{"compound": "H3SBr", "space_group": "R3m, rhombohedral", "system": "+1.5% uniaxial strain along [1-100]", "method": "HSE06+D3", "remark": "without LO-TO splitting", "highest optical phonon frequency at Γ [cm-1]": 2249}
{"compound": "PdSn2TeS4Se", "space_group": "P1, triclinic", "method": "DFT-r2SCAN", "hole effective mass (harmonic mean over directions) [m_e]": 0.504}